high-temperature clinoenstatite (magnesium metasilicate), (001)-oriented surface, d_slab = 4.9 Å by LDA → ionization potential (IP) 6.1 eV
(100)-oriented Al₅P₂As₃ surface (I-4m2, #119), d_slab = 7.9 Å by r²SCAN → ionization potential (IP) 5.7 eV